Relaxed structures from a DFT study of Cu(hfac)(cod) adsorbed on Al-terminated θ-CuAl2(001) precovered with 3.8 C2H5 per nm²

They can include metastable forms and reference structures, such as a clean host or a free molecule. Learned potentials proposed many of the starting structures, and made any amorphous part.

A slab (Al80C27Cu31F6H48O2), relaxed in rev-vdW-DF2 with the first 60 atoms held:
194
Lattice="13.5152 0 0 0 13.5152 0 0 0 30" pbc="T T F"
Al 2.275 0.068 6
Al 5.474 0.428 6
Al 13.447 2.275 6
Al 3.131 2.635 6
Al 7.681 2.771 6
Al 10.88 3.131 6
Al 5.338 4.978 6
Al 8.537 5.338 6
Al 13.087 5.474 6
Al 2.771 5.834 6
Al 10.744 7.681 6
Al 0.428 8.041 6
Al 4.978 8.177 6
Al 8.177 8.537 6
Al 2.635 10.384 6
Al 5.834 10.744 6
Al 10.384 10.88 6
Al 0.068 11.24 6
Al 8.041 13.087 6
Al 11.24 13.447 6
Cu 0 0 7.218
Cu 9.461 1.352 7.218
Cu 5.406 2.703 7.218
Cu 1.352 4.055 7.218
Cu 10.812 5.406 7.218
Cu 6.758 6.758 7.218
Cu 2.703 8.109 7.218
Cu 12.164 9.461 7.218
Cu 8.109 10.812 7.218
Cu 4.055 12.164 7.218
Al 3.987 0.924 8.435
Al 7.186 1.284 8.435
Al 11.736 1.419 8.435
Al 1.419 1.779 8.435
Al 9.393 3.627 8.435
Al 12.591 3.987 8.435
Al 3.627 4.122 8.435
Al 6.826 4.482 8.435
Al 1.284 6.33 8.435
Al 4.482 6.69 8.435
Al 9.033 6.826 8.435
Al 12.232 7.186 8.435
Al 6.69 9.033 8.435
Al 9.889 9.393 8.435
Al 0.924 9.529 8.435
Al 4.122 9.889 8.435
Al 12.096 11.736 8.435
Al 1.779 12.096 8.435
Al 6.33 12.232 8.435
Al 9.529 12.591 8.435
Cu 0 0 9.653
Cu 9.461 1.352 9.653
Cu 5.406 2.703 9.653
Cu 1.352 4.055 9.653
Cu 10.812 5.406 9.653
Cu 6.758 6.758 9.653
Cu 2.703 8.109 9.653
Cu 12.164 9.461 9.653
Cu 8.109 10.812 9.653
Cu 4.055 12.164 9.653
Al 5.297 4.971 10.738
Al 2.801 5.824 10.73
Al 0.134 11.195 10.731
Al 13.466 2.287 10.814
Al 7.677 2.759 10.815
Al 10.919 3.137 10.807
Al 13.118 5.567 10.791
Al 10.721 7.676 10.783
Al 5.006 8.219 10.814
Al 8.134 8.53 10.8
Al 5.848 10.768 10.824
Al 11.243 13.396 10.808
Al 2.262 0.032 10.895
Al 5.503 0.405 10.868
Al 3.129 2.664 10.908
Al 8.54 5.376 10.866
Al 0.447 8.088 10.895
Al 2.631 10.392 10.857
Al 10.392 10.832 10.857
Al 7.979 13.086 10.873
Cu 5.387 2.679 12.126
Cu 6.734 6.792 12.126
Cu 2.726 8.109 12.08
Cu 12.149 9.355 12.129
Cu 4.052 12.148 12.141
Cu 0.006 13.466 12.101
Cu 9.455 1.304 12.18
Cu 1.373 4.096 12.161
Cu 10.788 5.518 12.181
Cu 8.103 10.783 12.151
Al 9.747 9.037 12.932
Al 3.871 0.923 13.029
Al 11.801 1.511 13.031
Al 9.325 3.678 12.963
Al 6.774 4.518 12.996
Al 4.402 6.424 12.955
Al 4.245 9.785 13.017
Al 12.277 11.614 13.03
Al 9.697 12.497 12.967
Al 1.36 1.774 13.14
Al 12.56 4.136 13.078
Al 1.373 6.342 13.062
Al 0.945 9.545 13.252
Al 6.168 11.677 13.428
Al 1.8 12.165 13.441
Al 7.329 1.827 13.477
Al 11.993 7.238 13.522
Al 6.904 8.89 13.497
Al 3.573 3.906 13.561
Al 8.819 6.527 13.604
O 0.238 7.048 14.383
C 10.934 11.898 14.699
Cu 13.034 2.584 14.884
H 11.516 10.969 14.92
H 9.928 11.485 14.925
C 0.642 8.35 14.986
O 11.238 7.653 15.124
F 2.759 7.273 15.334
C 6.267 12.127 15.375
C 1.634 12.47 15.443
H 8.263 13.016 15.403
H 10.806 0.413 15.534
C 7.185 1.91 15.481
H 4.706 2.816 15.508
C 3.776 3.407 15.515
H 6.886 4.767 15.499
H 9.525 5.005 15.494
C 8.805 5.843 15.514
C 6.962 8.771 15.51
H 5.64 13.018 15.532
H 0.918 13.307 15.515
H 6.571 2.812 15.62
C 11.307 12.967 15.727
H 12.389 13.158 15.711
H 3.003 2.687 15.818
H 9.131 2.858 15.776
H 1.254 3.936 15.752
H 5.184 7.522 15.799
H 7.715 8.036 15.816
H 1.094 11.585 15.827
H 6.592 1.089 15.899
C 1.852 8.128 15.879
C 11.836 8.518 15.948
C 13.121 8.916 15.88
H 4.871 9.253 15.921
H 7.34 9.735 15.869
H 5.731 11.305 15.878
H 3.416 0.113 15.958
H 8.201 11.364 16.04
C 7.65 12.312 15.99
H 9.293 6.621 16.121
F 2.475 9.311 16.127
H 1.327 1.687 16.244
C 8.492 2.089 16.241
H 11.662 5.142 16.198
H 4.643 5.283 16.246
C 7.501 5.404 16.167
C 5.612 8.473 16.154
H 9.087 1.169 16.279
H 3.566 11.891 16.274
C 2.863 12.736 16.304
H 6.87 6.258 16.437
C 0.557 3.613 16.536
C 3.895 4.534 16.545
F 9.765 9.533 16.539
H 13.475 9.653 16.603
H 2.948 5.076 16.682
H 11.034 12.648 16.747
C 0.599 2.271 16.822
H 0.37 5.678 16.92
C 10.933 9.04 17.04
H 7.607 12.711 17.019
H 7.663 4.814 17.087
F 1.57 7.599 17.111
C 11.935 4.91 17.245
H 8.314 2.401 17.285
C 13.456 4.749 17.315
H 5.679 8.407 17.256
H 10.015 3.926 17.414
H 2.606 12.904 17.366
H 4.196 4.15 17.536
H 13.028 0.605 17.604
C 11.059 3.789 17.705
H 11.66 5.825 17.799
F 11.502 10.036 17.767
F 10.58 8.059 17.916
C 0.04 1.498 17.982
C 11.339 2.682 18.405
H 0.27 4.689 18.364
H 0.919 1.094 18.521
H 10.504 1.996 18.59
C 12.66 2.245 18.979
H 13.212 3.091 19.409
H 12.464 1.558 19.817

A slab (Al80C14Cu30H35), relaxed in rev-vdW-DF2 with the first 60 atoms held:
159
Lattice="13.5152 0 0 0 13.5152 0 0 0 30" pbc="T T F"
Al 2.275 0.068 6
Al 5.474 0.428 6
Al 13.447 2.275 6
Al 3.131 2.635 6
Al 7.681 2.771 6
Al 10.88 3.131 6
Al 5.338 4.978 6
Al 8.537 5.338 6
Al 13.087 5.474 6
Al 2.771 5.834 6
Al 10.744 7.681 6
Al 0.428 8.041 6
Al 4.978 8.177 6
Al 8.177 8.537 6
Al 2.635 10.384 6
Al 5.834 10.744 6
Al 10.384 10.88 6
Al 0.068 11.24 6
Al 8.041 13.087 6
Al 11.24 13.447 6
Cu 0 0 7.218
Cu 9.461 1.352 7.218
Cu 5.406 2.703 7.218
Cu 1.352 4.055 7.218
Cu 10.812 5.406 7.218
Cu 6.758 6.758 7.218
Cu 2.703 8.109 7.218
Cu 12.164 9.461 7.218
Cu 8.109 10.812 7.218
Cu 4.055 12.164 7.218
Al 3.987 0.924 8.435
Al 7.186 1.284 8.435
Al 11.736 1.419 8.435
Al 1.419 1.779 8.435
Al 9.393 3.627 8.435
Al 12.591 3.987 8.435
Al 3.627 4.122 8.435
Al 6.826 4.482 8.435
Al 1.284 6.33 8.435
Al 4.482 6.69 8.435
Al 9.033 6.826 8.435
Al 12.232 7.186 8.435
Al 6.69 9.033 8.435
Al 9.889 9.393 8.435
Al 0.924 9.529 8.435
Al 4.122 9.889 8.435
Al 12.096 11.736 8.435
Al 1.779 12.096 8.435
Al 6.33 12.232 8.435
Al 9.529 12.591 8.435
Cu 0 0 9.653
Cu 9.461 1.352 9.653
Cu 5.406 2.703 9.653
Cu 1.352 4.055 9.653
Cu 10.812 5.406 9.653
Cu 6.758 6.758 9.653
Cu 2.703 8.109 9.653
Cu 12.164 9.461 9.653
Cu 8.109 10.812 9.653
Cu 4.055 12.164 9.653
Al 8.535 5.282 10.713
Al 0.416 7.94 10.705
Al 2.284 0.16 10.769
Al 5.535 0.423 10.778
Al 13.406 2.303 10.777
Al 7.71 2.787 10.778
Al 5.299 4.975 10.787
Al 4.971 8.17 10.812
Al 8.213 8.529 10.824
Al 2.574 10.391 10.762
Al 5.831 10.717 10.782
Al 10.409 10.947 10.843
Al 0.014 11.244 10.832
Al 8.106 13.074 10.843
Al 3.138 2.724 10.912
Al 10.852 3.149 10.879
Al 13.095 5.386 10.877
Al 2.731 5.823 10.869
Al 10.773 7.646 10.867
Al 11.229 13.442 10.912
Cu 9.484 1.374 12.148
Cu 5.389 2.743 12.129
Cu 6.769 6.768 12.114
Cu 2.728 8.056 12.095
Cu 12.143 9.448 12.14
Cu 4.054 12.175 12.091
Cu 13.486 13.477 12.142
Cu 1.378 4.109 12.215
Cu 10.884 5.365 12.188
Cu 8.143 10.816 12.155
Al 12.612 7.111 12.948
Al 3.883 0.939 13.02
Al 7.144 1.313 13.032
Al 11.864 1.666 13.006
Al 7.067 4.428 12.953
Al 4.465 6.423 12.967
Al 9.027 6.657 13.028
Al 6.527 9.078 13.011
Al 9.848 9.241 12.982
Al 0.979 9.448 13.005
Al 1.815 12.018 13.011
Al 6.299 12.293 13.034
Al 1.368 1.789 13.089
Al 4.061 9.899 13.093
Al 9.648 3.549 13.53
Al 12.644 11.502 13.479
Al 9.027 12.793 13.464
Al 3.58 3.873 13.56
Al 12.754 4.246 13.575
Al 1.651 6.306 13.604
C 9.396 8.035 14.752
H 8.718 7.185 15.025
H 8.745 8.876 15.066
H 11.251 7.061 15.389
C 9.479 3.275 15.527
C 3.794 3.496 15.536
H 11.284 8.827 15.544
C 12.493 11.503 15.479
C 9.253 12.847 15.456
H 8.717 2.477 15.611
H 5.981 3.537 15.643
C 12.798 4.452 15.582
C 2.056 6.662 15.563
H 3.138 6.871 15.643
C 10.639 7.941 15.646
H 1.452 8.771 15.606
H 8.663 0.218 15.749
H 3.717 2.41 15.712
H 10.296 13.094 15.71
H 13.373 5.35 15.848
H 13.064 10.609 15.789
H 11.451 11.315 15.78
H 12.495 0.142 15.874
H 10.405 2.847 15.945
H 11.762 4.651 15.898
H 8.097 4.925 15.932
H 5.221 5.115 15.94
H 0.587 12.925 15.917
H 0.853 2.972 15.997
H 9.382 10.732 16.017
H 7.726 11.364 15.979
H 12.723 2.339 16.146
H 2.939 3.953 16.059
C 5.109 4.029 16.11
H 0.175 7.65 16.12
H 1.883 5.749 16.155
C 1.262 7.829 16.157
C 8.768 11.622 16.233
C 13.043 12.749 16.174
C 13.346 3.23 16.323
C 9.031 4.495 16.335
H 9.791 5.292 16.326
H 10.361 7.848 16.709
H 5.19 3.861 17.198
H 1.529 8.025 17.21
H 8.811 11.781 17.324
H 12.979 12.676 17.273
H 13.387 3.388 17.416
H 8.838 4.247 17.393
